Computed values

crystal, space group, system, functional, remark, result
AlInSb2, P4/mmm, -, r²SCAN, doubtful: it relaxed to a cell whose proportions differ from the given one's by over 8%, "resistivity times mean free path, ρλ (in the basal plane) 9.025 10⁻¹⁶ Ω m²; resistivity times mean free path, ρλ (along c) 13.97 10⁻¹⁶ Ω m²"
Ti3TaIn2, P-3m1, -, PBEsol, -, "resistivity times mean free path, ρλ (in the basal plane) 18.06 10⁻¹⁶ Ω m²; resistivity times mean free path, ρλ (along c) 22.60 10⁻¹⁶ Ω m²; Poisson's ratio (Hill average) 0.319; longitudinal speed of sound in a polycrystal 4.841 km/s; transverse speed of sound in a polycrystal 2.494 km/s; elastic Debye temperature 318.4 K"
CuPtSr2As2, P-6m2, -, PBEsol, -, "resistivity times mean free path, ρλ (in the basal plane) 18.34 10⁻¹⁶ Ω m²; resistivity times mean free path, ρλ (along c) 188.6 10⁻¹⁶ Ω m²; Poisson's ratio (Hill average) 0.280; longitudinal speed of sound in a polycrystal 4.140 km/s; transverse speed of sound in a polycrystal 2.290 km/s; elastic Debye temperature 269.0 K"
YLaS2, P4/mmm, -, r²SCAN, -, "resistivity times mean free path, ρλ (in the basal plane) 10.87 10⁻¹⁶ Ω m²; resistivity times mean free path, ρλ (along c) 10.47 10⁻¹⁶ Ω m²"
fcc Ir, Fm-3m, -0.8% biaxial strain in the (111) plane, LDA, -, "resistivity times mean free path, ρλ (in the basal plane) 3.708 10⁻¹⁶ Ω m²; resistivity times mean free path, ρλ (along c) 3.617 10⁻¹⁶ Ω m²; energy relative to the unstrained cell 4.545 meV/atom; mean in-plane stress, positive in tension -6.928 GPa"
AgPdY2, P4/mmm, -, r²SCAN, -, "resistivity times mean free path, ρλ (in the basal plane) 9.134 10⁻¹⁶ Ω m²; resistivity times mean free path, ρλ (along c) 9.853 10⁻¹⁶ Ω m²"
PdRuSc2, P4/mmm, -, PBEsol, -, "resistivity times mean free path, ρλ (in the basal plane) 24.23 10⁻¹⁶ Ω m²; resistivity times mean free path, ρλ (along c) 15.04 10⁻¹⁶ Ω m²; Poisson's ratio (Hill average) 0.307; longitudinal speed of sound in a polycrystal 5.491 km/s; transverse speed of sound in a polycrystal 2.897 km/s; elastic Debye temperature 378.4 K"
Hf2Ti3Rh, R-3m, -, PBEsol, -, "resistivity times mean free path, ρλ (in the basal plane) 14.70 10⁻¹⁶ Ω m²; resistivity times mean free path, ρλ (along c) 12.47 10⁻¹⁶ Ω m²; Poisson's ratio (Hill average) 0.334; longitudinal speed of sound in a polycrystal 4.707 km/s; transverse speed of sound in a polycrystal 2.350 km/s; elastic Debye temperature 302.8 K"